Computed values

Cu1 Ga2 Sb1 Te2 (I-4m2) / r2SCAN / net moment 0.0 μB/atom
Bi1 Ge2 Sr5 (I4/mcm) / r²SCAN+rVV10 / energy of formation -0.8 eV/atom
cubic ZrV2O7 (Pa-3) / r2SCAN / theoretical least direct gap 3.01 eV; vs measured: optical gap = 2.05 eV (ceramic, 298 K, UV-vis absorption)
CaIn2O4 (Pnma) / the study of doping limits (r²SCAN, against HSE06's band edges) / n-type doping limit below the conduction-band bottom -0.18 eV / p-type doping limit above the valence-band top 0.95 eV
Ca4 O20 Si4 Ti3 Zr1 (P-1), Mn_Ca / r²SCAN, against HSE06's band edges / defect's donor level, below the conduction-band bottom 2.63 eV / defect's deepest level, from the nearer band edge 2.21 eV
Gd1 O3 Sc1 (Pnma) / HSE06 / theoretical band gap 6.2 eV
LaMnSi (P4/nmm) / PBEsol / energy of formation -0.5 eV/atom
ordered Ga0.75Al0.25N (Pm), Ru_Ga / the study of a defect in HSE06 (with r²SCAN's lattice and size correction) / defect's donor level by HSE06, below the conduction-band bottom 1.44 eV / defect's acceptor level by HSE06, above the valence-band top 3.15 eV / defect's deepest level by HSE06, from the nearer band edge 1.44 eV
Bi1 Cl2 Nd1 O2 (P4/nmm) / r²SCAN+rVV10 / shear modulus 36 GPa / Young's modulus 93 GPa
N2 Sc1 Ti2 (105) surface (Immm) / r2SCAN / work function 3.0 eV
CaPrAlO4 (Cmcm) / r2SCAN / energy of formation -3.5 eV/atom
N6 Sc1 Y5 (C2/m) / r2SCAN / bulk modulus 174 GPa